zinc-blende gallium(III) arsenide (F$\bar{4}$3m, no. 216), arsenic on the gallium site next to beryllium incorporated on the gallium sublattice, charge -1, atom: As with 4 As at 2.57 to 2.64 Å, part of the defect
functional: HSE06 ΔSCF on r²SCAN geometries
remark: such values missed their lab check; one k-point can split like atoms by about 0.3 eV
binding-energy shift of the As 3d photoemission peak from its position in the defect-free material: 0.56 eV